First-principles data

compound	space group	case	functional	remark	result
bixbyite Y2O3(111), initially bare, in which S has replaced 0.5 O nm⁻²	-	reaction O(surface) + 1/2 S2(g) → S(surface) + 1/2 O2(g), 1.94 nm^2 surface supercell	HSE06//r2SCAN+rVV10	not checked against measurements	average reaction energy from zero to this coverage 1.26 eV
4H-SiC	P63mc	P on Si's site next to interstitial N, 4H polytype, charge +1, C1 symmetry, local vibrational mode: the highest of 4, mainly a stretch of C-N	HSE06 at r2SCAN's lattice	-	harmonic wavenumber 1401 cm⁻¹
Zr(cyclo[CCHCHCHCH])Cp adsorbed on Al-terminated D023-ZrAl3(110)	-	-	RPBE//rev-vdW-DF2	the same calculation in rev-vdW-DF2 missed its lab check; an adsorbate's ring lies on the surface, and has nearly left its metal	energy of formation from Zr(s), CH4(g) and H2(g) 11.15 eV
gas-phase reaction Hf(MeCp)2(CH3)2 + SiH(NH2)3 → HfH(MeCp)2(CH3) + Si(CH3)(NH2)3	-	second reactant: a molecular model of a hydride on nitride; surface modeled: silicon nitride	PW6B95-D3(BJ)//ωB97X-D3(BJ)	not checked against measurements	H(products) − H(reactants) at 298 K -18.4 kJ mol⁻¹
Si vacancy near the SiO2/4H-SiC(1-100) interface	-	site coordinated to 4 C in the 4H-SiC layer, at a distance of 3.7 Å from interface 1	HSE06	one site in one model	total spin magnetisation in charge state -2 2 μB; minimum carbon–carbon separation across the vacancy in the -2 charge state 3.32 Å; maximum on-site spin moment from Hirshfeld partitioning, on C, charge state -2 0.51 μB
diamond (carbon)	-	O-vacancy complex (O_C–V_C), charge +1, spin 1/2, about Cs symmetry, nucleus: C with 4 C at 1.53 to 1.55 Å, 2.42 Å from the atom with the most spin, mean of 2 alike, the lower in isotropic coupling's size of 2 such	r2SCAN on HSE06 geometries	may be spin-contaminated; in a test radical the isotropic part was over 25% off the all-electron value	carbon-13 contact hyperfine coupling 32.8 MHz; dipolar ¹³C hyperfine coupling constant T (A∥ = a_iso + 2T) 4.84 MHz
amorphous indium gallium zinc oxide with an atomic ratio of In:Ga:Zn = 4:1:1	-	O atom (of a hydroxyl; neighbours Ga at 1.92 Å (which has 5 O), In at 2.08 Å (5 O); H at 0.980 Å; 0.98 Å from the defect) at interstitial H (charge +1; as a hydroxyl; nearest metals Zn at 2.3 Å, Ga at 2.5 Å, In at 2.6 Å, In at 3.4 Å and In at 3.4 Å), broadening = 1 eV, energy calibrated to expt. ZnO peak	r2SCAN with a full core hole	such values missed their lab check; a learned potential made the glass; includes a lasting rearrangement of the glass	oxygen K-edge photoabsorption onset (defined by σ reaching 0.25 Mb) 533.39 eV; E_centroid (O K-edge XAS, 528–548 eV) 539.50 eV; O K-edge absorption peak energy (single peak) 536.9 eV
bare Al(111)	-	ordered monolayer of the alcohol C18H38O (R-OH → RO* + ½ H2, R = octadecyl)	optB88-vdW on rev-vdW-DF2 geometries	this kind of calculation missed its lab check	most favourable monolayer density in terms of energy per molecule (of 3.63, 4.15 and 4.84) 4.15 molecules/nm²
the sublimation 1/2 Sr2(iPr-guan)4(s) → SrC18H40N6(g)	-	molecular crystal, space group P-1, 2 formula units per primitive cell	PBE0-D4//rev-vdW-DF2	the same calculation in rev-vdW-DF2 missed its lab check on differences between like compounds	E_sub (no ZPE or thermal corrections) 184.4 kJ mol⁻¹; enthalpy of sublimation at 298 K, estimated as the static sublimation energy minus 2RT 179.4 kJ mol⁻¹
a-InGaO (In:Ga = 3:1)	-	In atom (bonded to 5 O; 3.86 Å from the defect) at an O vacancy (charge 0; the missing O was bonded to 4 In; nearest metals In at 1.5 Å, In at 2.2 Å, In at 2.2 Å, In at 2.5 Å and In at 3.7 Å)	r2SCAN	not checked against measurements; a learned potential made the glass; with the core hole its sign may differ	initial-state In 1s binding energy relative to the average for indium in the defect-free film 0.28 eV; defect-induced initial-state shift in the In 1s binding energy of the same atom 0.02 eV
H at the Cu/TaN coincidence phase boundary, (111) plane of Cu against the N-terminated (0001) plane of WC-type TaN	-	Γ = 1/0.66 atoms/nm², 4:3 interface supercell, twisted by 30°, TaN lattice strained -0.6% and -0.6%	PBEsol	the same calculation in r2SCAN missed its lab check; an idealized interface, with no sites tried inside the TaN; the fracture surfaces are metastable	effect of solute on work of separation, per solute atom, Rice-Wang (positive = cohesion-enhancing, negative = embrittling), TaN-side fracture surface carrying the solute -1.13 eV
ferroelectric lithium metatantalate	R3c	P-for-O substitution	DD-RSH-CAM	this method missed its lab check	ε(+5/+3) − Ev 3.93 eV; Ec − ε(+5/+3) 2.61 eV
slab model of the antipolar orthorhombic Pbca HfO2 (011) surface (free-standing, 8 cation layers)	-	hkl in the 10.0 × 5.2 × 5.0 Å cell setting, 6 H2O/72 Å² adsorbed on each face	one-shot HSE06 on r2SCAN+rVV10 orbitals and geometries	not checked against measurements	ΔE vs. bulk m-phase (P21/c) and free H2O at 0 K 34.0 meV per cation; E(parent bulk) − E(monoclinic P21/c bulk) 56.9 meV per cation
C_Ta in ε-TaN(10-11) (N termination, site depth 3.7 Å)	-	off-site relaxation of C	rev-vdW-DF2	metastable, as a structure with a displaced host atom lies over 1 eV lower	nearest-neighbor C–Ta distance 2.28 Å
a-SiO2 (1.4 free OH nm⁻²)	-	etch step (*O)3Si(OH) + H2O(g) + H2O(g) → (*O)2Si(OH)2 + *OH + H2O(g) (H2O breaking the Si-O back bond, with a second H2O as the proton's relay), Si site with initial Si-O bond lengths of 1.62, 1.64, 1.64 and 1.66 Å, cleavage of the 1.66 Å bond, 1.45 nm² surface cell	RPBE//r2SCAN+rVV10	r2SCAN+rVV10 missed its lab check on barriers; a higher saddle may lie on the way; one patch of a glass that a learned potential made; one site of one small amorphous model; the barrier may be largely the molecule's release from another site; the surface is metastable, as it has a lower form	reaction barrier measured from the adsorbed initial state 1.75 eV; transition-state energy relative to the separated reactants 0.81 eV; backward barrier from the surface-bound products 2.14 eV
SiCl4 adsorbed on Si-terminated IrSi(011) (axes b < a < c) precovered with 3.8 PF3 per nm²	-	cell cross-section 1.57 nm^2	optB88-vdW//rev-vdW-DF2	the same calculation in rev-vdW-DF2 missed its lab check on clean surfaces	adsorption energy, with more negative values meaning stronger binding -0.60 eV; ΔΔE_ads vs. clean surface (positive = weaker binding) -0.06 eV